Calculated properties

With DFT (PBEsol), we obtain for the band of the Si-O stretch of OH bonded to Si (mixed with the bend of OH bonded to Si; motion of the slab's own bonds; 6 modes per cell) at the reacting site before the step O-H* + SiMe3(OEt) → O-SiMe2(OEt)* + CH4 on Q³ α-cristobalite SiO2(101) surface (4.9 SiOH nm⁻²) (A_cell = 1.6 nm²) (remark: not checked against measurements) an IIR per cell (E ⊥ surface) of 390 km/mol.